First-principles data

- YAlO₃ (yttrium orthoaluminate) in R-3c, #167, (11-20) facet, 5.3 Å film: r2SCAN electron affinity 1.95 eV
- GaSe (gallium(II) selenide), isolated sheet: PBE electron affinity 4.03 eV
- 2H delafossite cuprous aluminate, (11-20) facet, 5.8 Å film: optB88-vdW electron affinity 3.56 eV
- Ca₂SrF₆, (110)-oriented slab, about 10 Å thick ({111} on the underlying cubic axes), with Cl for the outermost F: PBE0@PBE electron affinity 2.38 eV